First-principles data

| Crystal | Space group | System | Functional | Remark | Work function [eV] | experimental value |
|---|---|---|---|---|---|---|
| ordered NiGe0.5Si0.5 | Pmc21 | (010) face, 11.3-Å-thick slab | optB86b-vdW | - | 4.55 | - |
| AuAgIn | R3m | (11-20) face, 4.7-Å-thick slab | r2SCAN | - | 4.66 | - |
| VW2 | - | slab model of the (001) surface, approximately 13 Å thick, {110} in cubic notation | PBEsol | - | 4.90 | - |
| WGeSi | Cmmm | (010) surface, 12.0 Å film | PBEsol | - | 4.43 | - |
| NaCl-type YBi | - | (001) face, 12.5-Å-thick slab | r2SCAN | - | 3.95 | - |
| Ru | - | (001) film, about 9 Å thick | PBE | - | 4.84 | - |
| Li2AgSn | Fm-3m | (110) face, 4.6-Å-thick slab | PBE | - | 3.40 | - |
| InZrCN | - | slab model of the (110) surface, about 9 Å thick, orientation given in the ordered crystal's axes, with thallium in place of the outermost indium | PBE | - | 3.24 | - |
| VCl3 | - | point defect Mg_{V} in a sheet, x_Mg = 25% | r2SCAN | - | 6.76 | - |
| rock salt ZrN | - | (001) face, 6.8-Å-thick slab | r2SCAN | doubtful | 2.06 | ZrN (Fm-3m): work function = 3.9 eV |
| hcp Cu | P63/mmc | (0001) surface, 6.3 Å film | PW91 | - | 4.46 | Cu (Fm-3m): work function = 4.65 eV (clean metal electrode) |
| MoB4 | Immm | (110) face, 7.6-Å-thick slab | revPBE | - | 4.88 | - |
| TiSiGe | P2/c | (001) face, 8.4-Å-thick slab | PBEsol | - | 4.05 | - |
| ZrTa2C3 | P-3m1 | (10-10) surface, 11.0 Å film | vdW-DF-cx | - | 4.10 | - |
| Ta2NbC3 | P-3m1 | (10-10) face, 5.5-Å-thick slab | r2SCAN | - | 4.25 | - |
| NiSi | Pmmn | (100) surface, 17.7 Å film | optB88-vdW | - | 4.87 | NiSi (Pnma): work function = 4.84 eV |